According to r2SCAN+U, CaMn8O16 in Pc has a formation energy of -2.02 eV atom⁻¹.
At the DFT (r2SCAN) level, ZnMg3Ba2 in R-3m shows a formation energy of -0.07 eV atom⁻¹.